Computed values

rhombohedral Na2AgTlF6 (R3, no. 146), (11-20) in-plane biaxial strain of -3% by DFT-HSE06 -> calculated band gap 2.9 eV
monoclinic Sc3Sb2Te (C2/m, no. 12), C2/m atomic arrangement by optB88-vdW -> density of states within about 0.4 eV of the Fermi level 0.483 states/eV per atom
FeAsO4 (I41/a), at 6 GPa by DFT-r2SCAN -> net magnetic moment 0.8 μB/atom
TiCo3Pt5 (Imm2) by SevenNet-l3i5 (machine-learned potential) -> lowest optical phonon at the zone centre (negative if imaginary) 77.16 cm⁻¹
trigonal Hf2Ta2SSe7 (P3m1, no. 156) by HSE06+D3(BJ) (remark: doubtful: it includes the strain energy of another functional's geometry) -> formation energy -1.2 eV/atom
rhombohedral PbAl2ZrO6 (R32, no. 155) by DFT-PBEsol -> formation energy -2.6 eV/atom
orthorhombic V5Pb (Cmmm, no. 65) by DFT-r2SCAN -> density 8.613 g/cm³, mean distance to the nearest neighbour 2.548 Å, lattice constant a 4.405 Å, lattice constant b 12.52 Å, lattice constant c 3.231 Å, mean distance from the Pb site to its 14 nearest neighbours 2.909 Å
Ag2CdSnSTe3 (Cm), Cm order with 50% unlike pairs by PET-OMat-S (machine-learned potential) -> transverse speed of sound in a polycrystal 1.507 km/s, elastic Debye temperature 158.5 K